Computed values

Compound; Case; Theory; Remark; Et − Ev (+1/0), 4H-SiC [eV]
C on Si's site near the interface of nitrided SiO2 on the polar faces of 4H-SiC; 1.9 Å into the amorphous SiO2 from interface 2, the C face, (000-1), of 4H-SiC against nitrided SiO2, at a site bonded to 4 O; TASK; "one site in one model; the same calculation in HSE06 missed its lab check"; 0.27